1. alpha-Al2O3 (R-3c), interstitial H next to interstitial O, charge -1: r2SCAN (remark: such values missed their lab check) initial-state O 1s BE shift vs. pristine bulk (one atom, 0.8 Å from defect center) -0.39 eV, initial-state O 1s BE shift vs. pristine bulk (one atom, 1.4 Å from defect center) -1.98 eV, initial-state O 1s BE shift vs. pristine bulk (one atom, 2.4 Å from defect center) -0.30 eV, initial-state O 1s BE shift vs. pristine bulk (one atom, 2.5 Å from defect center) -0.50 eV, initial-state O 1s BE shift vs. pristine bulk (one atom, 2.9 Å from defect center) -1.17 eV, initial-state O 1s BE shift vs. pristine bulk (one atom, 3.0 Å from defect center) -0.31 eV
2. monoclinic HfO2, V_{O}–H_{i} center, charge state -1, at the O site coordinated by 4 Hf at 2.14–2.25 Å: r2SCAN (remark: such values missed their lab check) initial-state O 1s core-level binding energy shift relative to the pristine crystal for an atom 3.1 Å from the defect center (higher value of 2 inequivalent site types at that distance) -0.05 eV, mean initial-state O 1s binding energy shift of 2 atoms at 3.3 Å from the defect centre, relative to the pristine crystal -0.12 eV, mean initial-state O 1s binding energy shift of 2 atoms at 4.0 Å from the defect centre, relative to the pristine crystal -0.32 eV
3. alpha-quartz SiO2 (P3221), C on Si's site next to a vacancy of O, charge -2: r2SCAN (remark: such values missed their lab check) initial-state O 1s BE shift vs. pristine bulk (one atom, 3.4 Å from defect center) -1.60 eV, initial-state O 1s BE shift vs. pristine bulk (one atom, 3.7 Å from defect center) -1.31 eV, initial-state O 1s BE shift vs. pristine bulk (one atom, 4.0 Å from defect center) -1.25 eV, initial-state O 1s BE shift vs. pristine bulk (one atom, 4.1 Å from defect center) -1.32 eV, initial-state O 1s BE shift vs. pristine bulk (one atom, 4.5 Å from defect center) -1.98 eV, initial-state O 1s BE shift vs. pristine bulk (one atom, 5.2 Å from defect center) -2.00 eV
4. cubic In2O3, Zn_{In}–V_{O} center, charge state +1, at the In site coordinated by 6 O at 2.13–2.23 Å: r2SCAN (remark: such values missed their lab check) initial-state O 1s BE shift vs. pristine bulk (one atom, 2.0 Å from defect center) 0.58 eV, initial-state O 1s BE shift vs. pristine bulk (one atom, 2.1 Å from defect center) 0.24 eV, initial-state O 1s BE shift vs. pristine bulk (one atom, 2.5 Å from defect center) 0.03 eV, initial-state O 1s BE shift vs. pristine bulk (one atom, 2.7 Å from defect center) -0.04 eV, initial-state O 1s BE shift vs. pristine bulk (one atom, 3.2 Å from defect center) 0.04 eV, initial-state O 1s BE shift vs. pristine bulk (one atom, 3.4 Å from defect center) 0.83 eV
5. ZnO, Al_{Zn}–V_{Zn} center, charge state -1: r2SCAN (remark: such values missed their lab check) initial-state O 1s BE shift vs. pristine bulk (one atom, 1.2 Å from defect center) -1.08 eV, mean initial-state O 1s binding energy shift of 2 atoms at 2.4 Å from the defect centre, relative to the pristine crystal 0.03 eV, initial-state O 1s BE shift vs. pristine bulk (one atom, 2.7 Å from defect center) -1.53 eV, initial-state O 1s BE shift vs. pristine bulk (one atom, 2.8 Å from defect center) -1.48 eV, initial-state O 1s BE shift vs. pristine bulk (one atom, 3.3 Å from defect center) 0.03 eV, initial-state O 1s BE shift vs. pristine bulk (one atom, 3.6 Å from defect center) -1.56 eV
6. monoclinic ZrO2, H_{i} center, charge state -1: r2SCAN (remark: such values missed their lab check) initial-state O 1s core-level binding energy shift relative to pristine bulk for an atom 2.2 Å from the defect center (3rd highest value among 3 inequivalent site types at that distance) -0.45 eV, oxygen 1s initial-state chemical shift in binding energy, referenced to the perfect lattice, for the atom with the 2nd highest value among 3 distinct kinds lying 2.2 Å from the centre of the defect -0.32 eV, initial-state ΔEB(O 1s), defective minus perfect crystal, for a single atom 2.2 Å from the defect centre (highest signed value of 3 site types there) -0.21 eV, initial-state O 1s BE shift vs. pristine bulk (one atom, 2.3 Å from defect center) -0.08 eV, O 1s BE(defective) − BE(pristine), initial state only, 2-atom mean for the lower-valued of 2 kinds of site at 2.6 Å from the defect centre -0.15 eV, initial-state O 1s core-level binding energy shift relative to the pristine crystal for an atom 2.6 Å from the defect center (higher value of 2 inequivalent site types at that distance) -0.07 eV
7. beta-Ga2O3 (C2/m, no. 12), In_{Ga}–Ga_{i} center, charge state +1, at the Ga site coordinated by 6 O at 1.94–2.07 Å: r2SCAN (remark: such values missed their lab check) initial-state O 1s ΔBE referenced to the defect-free host (1 atom, distance to defect center 1.9 Å, algebraic minimum over 2 nonequivalent sites at that distance) 0.25 eV, initial-state O 1s core-level binding energy shift relative to the pristine crystal for an atom 1.9 Å from the defect center (higher value of 2 inequivalent site types at that distance) 0.36 eV, initial-state O 1s BE shift vs. pristine bulk (one atom, 2.4 Å from defect center) 0.38 eV, initial-state O 1s BE shift vs. pristine bulk (one atom, 2.5 Å from defect center) 0.07 eV, mean initial-state O 1s binding energy shift of 2 atoms at 2.9 Å from the defect centre, relative to the pristine crystal 0.43 eV, mean initial-state O 1s binding energy shift of 2 atoms at 3.1 Å from the defect centre, relative to the pristine crystal 0.26 eV
8. HfZrO4 (Pc, no. 7), H_{i}–O_{i} center, -1 charge state, polar o-phase, Hf and Zr ordered on alternate (001) planes, O site with O–Hf = 2.04–2.14 Å (×2) and O–Zr = 2.17 Å (×1): r2SCAN (remark: such values missed their lab check) initial-state O 1s BE shift vs. pristine bulk (one atom, 0.7 Å from defect center) 0.37 eV, initial-state O 1s BE shift vs. pristine bulk (one atom, 1.7 Å from defect center) -0.91 eV, O 1s XPS BE shift vs. pristine bulk in the initial-state approximation (single atom 2.8 Å from the defect centre, 4th highest in value of 4 environments at this distance) -0.74 eV, initial-state O 1s core-level binding energy shift relative to pristine bulk for an atom 2.8 Å from the defect center (3rd highest value among 4 inequivalent site types at that distance) -0.36 eV, oxygen 1s initial-state chemical shift in binding energy, referenced to the perfect lattice, for the atom with the 2nd highest value among 4 distinct kinds lying 2.8 Å from the centre of the defect -0.09 eV, initial-state ΔEB(O 1s), defective minus perfect crystal, for a single atom 2.8 Å from the defect centre (highest signed value of 4 site types there) 0.10 eV
9. rutile GeO2 (P42/mnm), Ta on Ge's site, charge +1: r2SCAN (remark: such values missed their lab check) O 1s BE(defective) − BE(pristine), initial state only, 4-atom mean for the lower-valued of 2 kinds of site at 2.0 Å from the defect centre 0.57 eV, initial-state ΔEB(O 1s) w.r.t. perfect crystal (avg. of 2 atoms at r = 2.0 Å from defect center, higher-valued of 2 site types at this r) 0.63 eV, mean initial-state Ge 2p binding energy shift of 2 atoms at 2.9 Å from the defect centre, relative to the pristine crystal 0.43 eV, mean initial-state O 1s binding energy shift of 4 atoms at 3.3 Å from the defect centre, relative to the pristine crystal 0.33 eV, mean initial-state O 1s binding energy shift of 3 atoms at 3.4 Å from the defect centre, relative to the pristine crystal 0.30 eV